Calculated properties

According to RPBE-D3//r2SCAN+rVV10, In(acac)3 adsorbed on bare bixbyite In2O3(111) (associative (non-dissociative) adsorption at 0.56 nm⁻²) (remark: not checked against measurements; partly dissociated, with a bond stretched by over 18%) has an adsorption energy (negative if bound) of -2.30 eV.

According to r2SCAN with HSE06 band edges, C replacing Y in trigonal YOF (Δμ$_i$ = 0 for all elements, relative to the elemental phases) (remark: not checked against measurements) has a midgap formation energy of 9.22 eV and an equilibrium charge state for a mid-gap Fermi level of 1 e.

According to HSE06 hybrid DFT, Te on S's site in free-standing monolayer GaS (remark: a lower bound, as the guest's own compounds aren't counted; not checked against measurements) has a defect formation energy in the neutral charge state, Ga-rich limit, elemental solid Te reference of -0.71 eV and a defect formation energy in the neutral charge state, S-rich limit, elemental solid Te reference of 0.84 eV.

At the rev-vdW-DF2 level, the adsorbed Ta(HI)(NH)I$_2$ species on the N-terminated (10$\bar{1}$1) facet of ε-phase TaN (remark: this method missed its lab check; some starts fell apart, so it may be short-lived) shows a formation energy ΔE$_f$ with respect to solid tantalum and gaseous HI, NH$_3$ and H$_2$ of -6.07 eV.

According to HSE06 hybrid DFT, F_O in amorphous In-Ga-Zn-O (In:Ga:Zn = 2:1:3) (O site with Ga–O = 1.78 Å and Zn–O = 1.88, 1.97 Å before defect formation) (remark: a learned potential made the glass; not checked against measurements; one site in one model) has a reaction energy for filling the oxygen vacancy with ½F$_2$ (charge state 0 → +1, Fermi level at the CBM, negative if favorable) of -4.22 eV and a reaction energy for filling the oxygen vacancy with ½F$_2$ (charge state +2 → +1, Fermi level at the CBM, negative if favorable) of -4.52 eV.

According to r2SCAN on r2SCAN+rVV10 geometries, a Cl atom (bonded to Hf of the surface; accepting an H bond from O) of reacted SiCl4 (split into Cl3Si (on Hf and O) and Cl (on Hf)) on hydroxyl-covered monoclinic HfO$_2$($\bar{1}$11) with OH densities of 2.3 nm⁻² (terminal) and 2.3 nm⁻² (bridging) (adsorbed at a surface density of 0.76 × 10¹⁴ per cm²) (remark: other products may be lower) has a Q$_{Bader}$ of Cl (ground state) of -0.72 e, a Cl Bader charge (core-hole state, incl. hole charge) of 0.04 e and a number of electrons gained by the adsorbate on core-hole formation from Bader analysis, which overestimates the charge transfer of 0.20.

According to LAK on r2SCAN geometries, a Zn atom (bonded to 4 O at 1.87 to 2.09 Å) in amorphous In-Zn mixed oxide with a molar In-to-Zn ratio of 1:3 (defect-free quenched configuration #1) (remark: such values missed their lab check; a learned potential made the glass; the sign means little, as η is near 1) has a zinc-67 quadrupolar coupling C_Q of 21.3 MHz.

At the r2SCAN+rVV10 level, HF adsorbed on bare tetragonal W2N(001), of the β-Mo2N type (coverage 0.68 per nm², intact) (remark: this method missed its lab check; the surface is metastable, as it has a lower form; at best metastable, as a reacted form is lower in r2SCAN+rVV10) shows an adsorption energy (negative if bound) of -0.62 eV.

At the r2SCAN meta-GGA level, an O atom (neighbours Ga at 1.84 Å (which has 3 O), Ga at 1.92 Å (4 O), In at 2.26 Å (6 O); 2.2 Å from the defect) at an O vacancy (charge +1; the missing O was bonded to 1 In and 2 Ga; nearest metals Ga at 1.7 Å, In at 2.1 Å, Ga at 2.1 Å, Ga at 3.2 Å and In at 3.2 Å) in amorphous In-Ga mixed oxide with a molar In-to-Ga ratio of 3:1 (remark: a learned potential made the glass; this form is never the stable one in HSE06) shows a s-like net spin within the atom's PAW radius of 0.006 electrons and a p component of the local spin magnetization in the PAW sphere of 0.062 electrons.

At the PBEsol at r2SCAN's lattice level, an interstitial O atom adjacent to an interstitial H atom in 4H-SiC (polytype 4H, total charge Q = -1, local symmetry Cs) (remark: the structure may be metastable in r2SCAN) shows a length of the shortest H–Si bond at the defect center of 1.530 Å and an O-C bond distance at the defect site of 1.405 Å.

According to r2SCAN+rVV10, oxygen-deficient Ga-doped rutile TiO$_2$ (2 Ti-site Ga and 1 O vacancy in 8 f.u.) (IrO$_2$-clamped (110) epitaxial film, most stable arrangement identified, space group P1, ideal rutile axis convention with a ≤ b) (remark: this method missed its lab check; for one orientation of the dopants; the cell is polar, so this may be a frozen ferroelectric's response; r2SCAN+rVV10 missed a lab check of how strain shifts anatase's soft mode; undoped rutile TiO2 comes out much too soft) has a soft-mode wavenumber along a of 86 1/cm, a soft TO mode frequency for E ∥ b of 86 1/cm, a soft-mode frequency ω$_s$ in the c direction of 73 1/cm, a soft-mode fraction of the ionic dielectric constant along a of 0.14, a fractional soft-mode contribution to ε$_{ion}$ along b of 0.28 and a soft-mode fraction of the ionic dielectric constant along c of 0.34.

At the GGA-PBEsol level, the band of the wag of NH2 bonded to Hf and Si (one mode per cell) at the reacting site after the step N-H* + Hf(NEtMe)4 → N-Hf(NEtMe)3* + HNEtMe on β-Si$_3$N$_4$(0001) with NH$_2$ and NH coverages of 6.0 and 6.0 nm⁻² (simulation cell of 1.5 nm²) (remark: such values missed their lab check in r2SCAN+rVV10; the product may have lower forms) shows a wave number (harmonic) of 803 1/cm.

At the rev-vdW-DF2 level, Ag in place of one Al atom 5.4 Å below the Al-terminated Al3Ti(110) surface shows a signed vertical distance of Ag above the clean slab's top atoms of -5.36 Å, a displacement Δr of Ag from its nominal lattice site of 0.00 Å, a minimum Ag–Al interatomic distance of 2.70 Å, a minimum Ag–Ti interatomic distance of 2.90 Å, a Bader net atomic charge Q(Ag) of -1.44 e and a maximum host-atom displacement Δr$_{max}$ of 0.05 Å.

According to PBE0-D3(BJ)//ωB97X-D3(BJ), the gas-phase dissociative ionization e⁻ + GeCl(OH) → Ge(OH) + Cl⁺ + 2 e⁻ (remark: not checked against measurements) has a 0 K thermochemical threshold energy of 17.26 eV.

According to GGA-PBEsol, polar orthorhombic (space group No. 29) ZrO$_2$ co-substituted with Y (6.25% of cation sites) and Sc (6.25% of cation sites) plus compensating O-site vacancies (3.12% of O sites) (σ = 0, Zr$_{28}$Y$_2$Sc$_2$O$_{62}$ SQS (one configuration), monodomain, direction 1 = longest axis, direction 3 = +P defined from the fluorite structure) (remark: not checked against measurements; a more distorted form of the stress-free polar phase is lower) has a piezoelectric strain constant d$_{33}$ of -1.7 pm/V, a piezoelectric strain constant d$_{31}$ of 1.5 pm/V, a piezoelectric strain constant d$_{32}$ of -4.0 pm/V, a piezoelectric strain constant d$_{15}$ of 0.3 pm/V, a piezoelectric strain constant d$_{24}$ of 12.1 pm/V and a film piezoelectric modulus d33,f under substrate clamping, along c of -2.64 pm/V.

According to RPBE//r2SCAN+rVV10, the reaction O-GaMe2* + H2O → O-GaMe(OH)* + CH4 (co-reactant's ligand exchange; following O-H* + GaMe3 → O-GaMe2* + CH4; the grafted Ga is bonded to one O and one OH of the surface) on hydroxylated β-Ga$_2$O$_3$ substrate, (010) face, OH site density 5.8 nm^-2 (terminal) and 5.8 nm^-2 (bridging) (surface supercell of 1.37 nm²) (remark: r2SCAN+rVV10 missed its lab check on barriers) has an activation energy with respect to the adsorbed reactant of 0.80 eV, a transition state energy with respect to the isolated reactants of 0.73 eV and a reverse reaction barrier relative to the adsorbed product state of 1.62 eV.

According to ωB97X-D3(BJ), the gas-phase abstraction Ir(EtCp)(chd) + H → Ir(cyclo[C(CH2CH2)CHCHCHCH])(chd) + H2 (chd: 1,3-cyclohexadiene) has a ΔS$_{rxn}$ at 298 K and 1 bar of 23.9 J/(mol K) and a vibrational zero-point term in Δ$_r$H of -13.2 kJ/mol.

According to transition-state theory with Eckart tunneling on r2SCAN-D4//ωB97X-D3(BJ), the gas-phase silylation Hf(CH3O)4 + SiH4 → Hf(CH3O)3(SiH3) + CH3OH (remark: not checked against measurements) has a log10(k$_∞$/cm³ molecule⁻¹ s⁻¹) at 100 °C of -31.4, a log10(k$_∞$/cm³ molecule⁻¹ s⁻¹) at 200 °C of -27.2, a log10(k$_∞$/cm³ molecule⁻¹ s⁻¹) at 300 °C of -24.4 and a log10(k$_∞$/cm³ molecule⁻¹ s⁻¹) at 400 °C of -22.4.

At the HSE06 ΔSCF on r2SCAN+rVV10 geometries level, a Cl atom (bonded to Mg of the surface; accepting an H bond from O) of reacted HCl (split into Cl (on Mg) and H (on O)) on bare MgO(100) surface (adsorbed at a surface density of 0.71 × 10¹⁴ per cm²) (remark: its lab check passed, but had no case like this; other products may be lower) shows a BE(Cl 2p3/2) relative to E$_{vac}$ of the surface prior to adsorption (single-line experimental calibration) of 201.96 eV.

At the scalar-relativistic LDA level, the aluminum–lead neutral-atom pair in isolation (lowest-lying state found, central collision (b = 0), energy in the centre-of-mass frame) (remark: not checked against measurements) shows a distance of closest approach at 300 eV of 0.823 Å, a distance of closest approach at 1000 eV of 0.578 Å and a distance of closest approach at 3000 eV of 0.4014 Å.

At the r2SCAN with semicore states level, an O atom (bonded to 1 In and 2 Ga at 1.85 to 2.10 Å) in amorphous In-Ga-Zn oxide (In:Ga:Zn = 1:2:1) (defect-free, quenched sample 4) (remark: such values missed their lab check; a learned potential made the glass) shows an electric quadrupole coupling constant C_Q of the O-17 nucleus of 5.42 MHz.

At the scalar-relativistic LDA level, an isolated pair of neutral Cl and Ca atoms (lowest electronic state found, classical scattering by the repulsive part of the potential, by centre-of-mass energy) (remark: not checked against measurements) shows a transport cross section at 100 eV of 3.43 Å², a transport cross section at 300 eV of 1.98 Å², a transport cross section at 1000 eV of 0.894 Å² and a transport cross section at 3000 eV of 0.389 Å².

According to rev-vdW-DF2//r2SCAN+rVV10, H2O adsorbed on a full inhibitor layer of ethanol (bound by EtOH + OH* → C2H5O* + H2O; 3.4 per nm²) on amorphous SiO2 with 4.1 OH per nm² (1.45 nm² cell) (remark: r2SCAN+rVV10 missed its lab check on layers' densities and losses; one patch of a glass that a learned potential made; the slab has a lower form) has an adsorption energy for molecular (undissociated) adsorption, negative if favorable of -0.55 eV.

According to r2SCAN+rVV10, a free-standing (110) film of 8 cation layers cut from monoclinic (P21/c) Hf0.5Zr0.5O2 (Hf and Zr in alternate planes, at -1.5% biaxial strain, bare) (remark: not checked against measurements) has a longitudinal in-plane stress along the cell's 5.19 Å side in an equally strained bulk crystal (tension taken as positive) of -3.69 GPa, an in-plane stress perpendicular to the 5.19 Å cell edge in the bulk crystal at the same strain (tensile positive) of -6.86 GPa, a σ$_{12}$ magnitude for bulk material strained to match the film (axis 1 along the 5.19 Å cell edge, axis 2 in-plane) of 0.29 GPa, a surface stress f$_{xx}$ (x along the 5.19 Å cell edge, tensile > 0) of -3.47 N/m, a diagonal component of the surface stress tensor perpendicular to the 5.19 Å lattice vector (tension taken as positive) of 1.28 N/m and a surface shear stress magnitude along the 5.19 Å cell vector of 0.42 N/m.